First-principles data

gas-phase DEA channel Ir(NH<sub>2</sub>)<sub>3</sub> + e⁻ → Ir(NH<sub>2</sub>)<sub>2</sub>⁻ + NH<sub>2</sub> by CCSD(T)//ωB97X-D3(BJ) (remark: not checked against measurements; spin-contaminated) -> thermochemical threshold energy at 0 K 2.07 eV